Simulation summary

Q: What does DFT-r2SCAN give for Cr3N2 [C2/m]?
A: The minimum Cr–N interatomic distance is 1.97 Å.

Task: estimate the r²SCAN+rVV10 result for Ba8Rh2Ir [C2/m, No. 12].
Answer: minimum Ba–Rh interatomic distance 2.74 Å and minimum Ba–Ir interatomic distance 2.93 Å

Task: estimate the DFT-r2SCAN result for Sc3AgAl2 [P4/mmm, No. 123].
Answer: minimum Sc–Al interatomic distance 2.93 Å and minimum Sc–Ag interatomic distance 2.95 Å

Q: What does DFT-r2SCAN give for La3Ag6In5 [Immm, No. 71]?
A: The minimum Ag–In interatomic distance is 2.78 Å and the minimum La–Ag interatomic distance is 3.31 Å.

Q: What does DFT-r2SCAN give for NbIrGa [P-6m2]?
A: The minimum Ir–Ga interatomic distance is 2.50 Å and the closest Nb–Nb contact distance is 2.85 Å.

Task: estimate the DFT-r2SCAN result for Pd4PtBi2 [C2/m].
Answer: minimum Pd–Bi interatomic distance 2.82 Å, closest Pd–Pd contact distance 2.85 Å and minimum Pt–Bi interatomic distance 2.87 Å

Task: estimate the DFT-r2SCAN result for MoMnCo [Imma].
Answer: closest Mn–Mn contact distance 2.34 Å, minimum Mn–Co interatomic distance 2.37 Å and minimum Mo–Co interatomic distance 2.76 Å

Task: estimate the r²SCAN+U+rVV10 result for CsYCoCl6 [C2, No. 5].
Answer: minimum Co–Cl interatomic distance 2.46 Å, minimum Y–Cl interatomic distance 2.63 Å and minimum Cs–Cl interatomic distance 3.42 Å

Task: estimate the DFT-r2SCAN result for TaFeIrGa [F-43m, No. 216].
Answer: minimum Fe–Ga interatomic distance 2.65 Å, minimum Ta–Fe interatomic distance 2.65 Å and minimum Ta–Ir interatomic distance 2.65 Å

Q: What does r²SCAN+U+rVV10 give for Na2TlCrCl8 [P2/m, No. 10]?
A: The minimum Cr–Cl interatomic distance is 2.32 Å, the minimum Tl–Cl interatomic distance is 2.49 Å and the minimum Na–Cl interatomic distance is 2.66 Å.

Q: What does DFT-r2SCAN give for Ti2RhGa [Cmmm, No. 65]?
A: The minimum Ti–Ga interatomic distance is 2.75 Å and the minimum Ti–Rh interatomic distance is 2.75 Å.

Q: What does DFT-r2SCAN give for HfSe [I41md, No. 109]?
A: The minimum Hf–Se interatomic distance is 2.71 Å.